HfNb2Ga3 (P2/m, #10) / hybrid DFT (HSE06) / volume 17 A^3/atom
WCoPt2 (I4/mmm), (100) surface, 3.8 Å film / BEEF-vdW / total magnetic moment per atom 0.5 μB per atom
UCuBi2 (P4/nmm), (100) surface, 9.0 Å film / hybrid DFT (HSE06) (remark: not the ground state) / total magnetic moment per atom 0.7 μB per atom
Sc6IrO12 (R-3, #148), V_{O}^{×} (3-fold site), 38-atom cell, from the pure elements / SevenNet-0 (machine-learned potential) / defect formation enthalpy ΔHf 1.5 eV